First-principles data

| Compound | System | Functional | Remark | Polarization P from ionic displacements and formal charges [μC/cm2] |
|---|---|---|---|---|
| perovskite SrTiO3 with 1 In for Ti and 1 Nb for Ti in 8 formula units | lowest arrangement found, stress-free, space group P1, pseudocubic axes a ≤ b ≤ c | GGA-PBEsol | not checked against measurements; the cell is polar, so this may be a frozen ferroelectric's response; omits the quantum motion that keeps real SrTiO3 non-polar; includes local shifts around the defects | 15.9 |
| RP-phase Sr<sub>4</sub>Ti<sub>3</sub>O<sub>10</sub> with 2 Ca_Sr per 2 f.u. | lowest arrangement found, stress-free, space group Pc, the ideal Ruddlesden-Popper cell's axes a ≤ b | DFT-LDA | not checked against measurements; the Ruddlesden-Popper cell can't hold tilts that may lower it; the cell is polar, so this may be a frozen ferroelectric's response; includes local shifts around the defects | 7.7 |